Calculated properties

We ran SevenNet-0 (machine-learned potential) on Mg6GaSn (P4/mmm) and found that its lowest zone-centre optic mode frequency (negative when imaginary) is 57.47 cm⁻¹.
When AlBN2 (R3m) (-2% biaxial strain in the (0001) plane) is calculated with DFT-r2SCAN, the lowest zone-centre optic mode frequency (negative when imaginary) is 316.8 cm⁻¹.
When NbTiO4 (Pc) is calculated with MACE-MPA-0 (machine-learned potential), the lowest zone-centre optic mode frequency (negative when imaginary) is 96.89 cm⁻¹.
We ran PET-OMat-S (machine-learned potential) on Au4Al5In3 (P-42m) and found that its lowest zone-centre optic mode frequency (negative when imaginary) is 51.95 cm⁻¹.
When YSc2In2N5 (R3m) is calculated with PET-OMAD-S (machine-learned potential), the lowest zone-centre optic mode frequency (negative when imaginary) is 82.29 cm⁻¹.
When Be12Zr (I4/mmm) is calculated with PET-OMat-S (machine-learned potential), the lowest zone-centre optic mode frequency (negative when imaginary) is 229.4 cm⁻¹.
We ran DFT-PBEsol on AgCuI2 (P3m1) and found that its lowest zone-centre optic mode frequency (negative when imaginary) is 26.84 cm⁻¹.
When t-Te (at 3 GPa) is calculated with PET-OMat-S+D3(BJ) (machine-learned potential), the lowest zone-centre optic mode frequency (negative when imaginary) is 69.61 cm⁻¹.
When Rb4TiSe4 (P-43m) is calculated with PET-OMAD-S (machine-learned potential), the lowest zone-centre optic mode frequency (negative when imaginary) is 32.24 cm⁻¹.
We ran DFT-PBE on AlB2N3 (Imm2) (+2.25% shear strain between [010] and [001]) and found that its lowest zone-centre optic mode frequency (negative when imaginary) is 352.9 cm⁻¹, its relative permittivity ε_r (electronic contribution, averaged over directions) is 4.783 and its static refractive index n(0) averaged over directions is 2.187.
When Cd5ZnS5Se (P31m) is calculated with Stillinger-Weber (force field), the lowest zone-centre optic mode frequency (negative when imaginary) is 93.72 cm⁻¹.
We ran MACE-MPA-0 (machine-learned potential) on RhPd (P4/mmm) and found that its lowest zone-centre optic mode frequency (negative when imaginary) is 141.1 cm⁻¹.
When RuAl (P2_13) (on the lattice of RuSi) is calculated with DFT (LDA), the lowest zone-centre optic mode frequency (negative when imaginary) is 127.2 cm⁻¹.
We ran DFT (LDA) on SnSiGe2 (P-4m2) and found that its lowest zone-centre optic mode frequency (negative when imaginary) is 53.97 cm⁻¹.
When 2H-Ag is calculated with vdW-DF, the lowest zone-centre optic mode frequency (negative when imaginary) is 59.64 cm⁻¹.
When hexagonal diamond Si (P63/mmc) (-0.5% biaxial strain in the (10-10) plane) is calculated with DFT-PBEsol, the lowest zone-centre optic mode frequency (negative when imaginary) is 90.56 cm⁻¹.